According to r²SCAN, B2 HfCo (space group Pm-3m) has a Co spin moment of 1.43 Bohr magnetons. According to LAK, tetragonal K3NaSn3Se8 (space group No. 125) has a cell volume per atom of 31.8 Å^3/atom.